| Formula | Symmetry | System | Method | Result |
|---|---|---|---|---|
| tetragonal SiS2 | I-42d | Bi substituting for Si, 1 in 16 | r2SCAN meta-GGA | a 5.612 Å; unit-cell parameter c 8.770 Å; average nearest-neighbor distance at the 4-coordinate dopant site 2.586 Å; per-atom volume change ΔV/V_0 2.980 % |
| InGa4Bi | P6/mmm | (11-20) surface, 7.1 Å film | PBEsol+D3 | WF 4.1 eV |
| HgAlBSnO6 | R3, #146 | - | HSE06 hybrid DFT | conduction-band effective mass 0.35 mₑ |
| EuC2 (europium dicarbide) | I4/mmm, #139 | (100) facet, d_slab = 5.7 Å | MACE-MPA-0 (machine-learned potential) | surface formation energy 1.2 J/m^2 |
| Sc2Pt3CuSi4 | P-4m2 | Ag substituting for Pt (12-fold site), 1 in 12 | HISS | density of states within about 0.4 eV of the Fermi energy 0.317 states/eV per atom |
| NbLiSO | C2/m, #12 | - | r2SCAN meta-GGA | mean atomic volume 13 A^3/atom |
| Ga3Rh2Ru | P-3m1, #164 | - | SevenNet-l3i5 (machine-learned potential) | C44 27.96 GPa; Poisson's ratio (Voigt–Reuss–Hill average) 0.420 |
| ordered Cd0.25Mg0.5Zn0.25Te | Pmm2, #25 | - | RS-DDH | calculated band gap 2.4 eV |
| BaVNiAs2 | I-4m2 | (100) surface, 7.9 Å film | DFT (PBEsol) | WF 3.6 eV |
| GeSi3C3Sn | Pm, #6 | - | r2SCAN meta-GGA | a 5.661 Å; b 3.353 Å; unit-cell parameter c 5.882 Å |
| HgCdAsBr | Pmma, #51 | 2D sheet, 2 layers thick | SG4 | conduction band minimum below the vacuum level 4.3 eV |
| CuY3O | Cmcm, #63 | - | MACE-MPA-0 (machine-learned potential) | enthalpy of formation -1.3 eV atom⁻¹ |
| Sc2Te | - | film, in (100) orientation,, ≈8 Å thick, Sc → In substitution at the outermost Sc sites | DFT (PBEsol) | WF 4.1 eV |
| Sn2ZnSr | P21/m, #11 | (010) facet, d_slab = 4.5 Å | r2SCAN meta-GGA | ⟨d_NN⟩ 2.825 Å; slab thickness between the outermost nuclei 2.679 Å; closest atom–atom distance 2.645 Å |
| CsIBr2 | R-3m | (10-10) surface, 11.1 Å film | HSE12 | calculated E_g (direct) 3.351 eV |
| Sc2YMgO | P4/mmm, #123 | neutral V_{O} defect, 30-atom simulation cell | DFT-LDA | density of states within about 0.4 eV of the Fermi energy 0.899 states/eV per atom |